compound  symmetry  system  theory  remark  result
C1 N2 Ti2 Zr1  P3m1  [1-100] axis strained by +2%, remaining dimensions unchanged  r²SCAN  -  theoretical E_gap 0.00 eV
Ag2 Au1 Sn1  P3m1  -  DFT-LDA  -  theoretical E_gap 0.00 eV
Sn1 Ta3  Pm-3m  -  GGA-PBEsol  doubtful: the cell is unstable against strain in DFT  single-crystal elastic constant C11 166.2 GPa; single-crystal elastic constant C12 203.6 GPa; single-crystal elastic constant C44 92.51 GPa
Au1 Br6 Cs2 In1  I4/mmm  -  GGA-PBE  -  density 4.620 g cm⁻³; mean NN distance 2.875 Å; cell parameter a 8.330 Å; c-axis lattice parameter 10.95 Å; average distance from the Au site to its 6 nearest neighbors 2.979 Å
ordered PtSe1.5Te0.5  P-3m1  -  DFT-LDA  -  N(E) within ~0.4 eV of E_F 0.335 states/eV per atom
Bi1 K1 O6 Zr2  I-42m  -  GGA-PBEsol  -  theoretical minimum vertical band gap 2.441 eV
InGaAlP3  Cm  +1.6% biaxial strain in the (100) plane, other dimensions held  PBE0@PBE  -  theoretical minimum vertical band gap 2.846 eV
Cd6 S5 Se1  P-4m2  -  revTPSS  -  theoretical E_gap 1.13 eV